First-principles data

DFT (r2SCAN) predicts that LaMgCo2 (space group Amm2) has a net spin moment of 0.0 μB/atom.

r2SCAN+U+rVV10 gives vacancy-ordered double perovskite cesium hexachlorotungstate(IV) a net spin moment of 0.0 μB/atom.

DFT (r2SCAN) gives Cr1 Ge1 Ni1 (space group P-62m) a net spin moment of 0.0 μB/atom.

r2SCAN+rVV10 gives Br6 Cs1 Tc1 Tl1 (space group C2) a net spin moment of 0.0 μB/atom.

DFT (r2SCAN) predicts that Cr3 Ni1 V4 (space group Pmmm) has a net spin moment of 0.1 μB/atom.

DFT (r2SCAN) gives Co1 In3 Pd12 (space group P4/mmm) a net spin moment of 0.0 μB/atom.

DFT (r2SCAN) gives Fe1 Ge1 Ni1 Ru1 (space group F-43m) a net spin moment of 1.0 μB/atom.

r2SCAN+U predicts that CrAsO4 (space group Cmcm) has a net spin moment of 0.0 μB/atom.

DFT (r2SCAN) predicts that Nb1 Ti1 Zn1 (space group C2/m) has a net spin moment of 0.0 μB/atom.

DFT (r2SCAN) predicts that Fe1 Ir6 Ti5 (space group Immm) has a net spin moment of 0.2 μB/atom.

DFT (r2SCAN) predicts that Na2Cu3(SeO3)4·4H2O (space group P2_1/c) has a net spin moment of 0.0 μB/atom.

DFT (r2SCAN) predicts that O7 P2 Sc1 (space group P2_1) has a net spin moment of 0.1 μB/atom.

DFT (r2SCAN) predicts that Pd1 Zn4 Zr5 (space group P4/mmm) has a net spin moment of 0.1 μB/atom.

r2SCAN+U gives Ce1 Co1 O8 P2 (space group C2/m) a net spin moment of 0.0 μB/atom.

DFT (r2SCAN) predicts that G-phase Hf6Co16Ge7 has a net spin moment of 0.0 μB/atom.

r2SCAN+U gives Na2PbUCl8 (space group P2/m) a net spin moment of 0.2 μB/atom.